Q: What does HSE give for tetragonal Ga2GeTe (space group I-42d) ((001)-plane biaxial strain: +2%)?
A: The cell volume per atom is 27.4 Å³/atom.

Task: estimate the PET-OMAD-S (machine-learned potential) result for rhombohedral In4Ga3P3As4 (space group R3m).
Answer: cell volume per atom 24.7 Å³/atom

Q: What does r²SCAN+SOC give for orthorhombic PdSnIn2 (space group Cmmm)?
A: The cell volume per atom is 25.2 Å³/atom.

Task: estimate the SCAN+rVV10 result for AlBN2 (space group Pmn21).
Answer: cell volume per atom 8.0 Å³/atom